Calculations on Mg₂SeS in P-4m2 with derived from diffusion Monte Carlo on cohesion (with LDA's fixed nodes) and from the RPA on formation and cohesion (on r2SCAN's orbitals) yield a RPA underbinding in the cohesive energy of 0.15 eV per atom.
Calculations on CaAl2O4 in P21/m with derived from diffusion Monte Carlo on cohesion (with LDA's fixed nodes) and from the RPA on formation and cohesion (on r2SCAN's orbitals) yield a RPA underbinding in the cohesive energy of 0.27 eV per atom.
With derived from diffusion Monte Carlo on cohesion (with LDA's fixed nodes) and from the RPA on formation and cohesion (on r2SCAN's orbitals), we obtain for γ-eucryptite (LiAlSiO₄) a RPA underbinding in the cohesive energy of 0.28 eV per atom.
Calculations on MgSiAsP in I2₁2₁2₁ with derived from diffusion Monte Carlo on cohesion (with LDA's fixed nodes) and from the RPA on formation and cohesion (on r2SCAN's orbitals) yield a RPA underbinding in the cohesive energy of 0.13 eV per atom.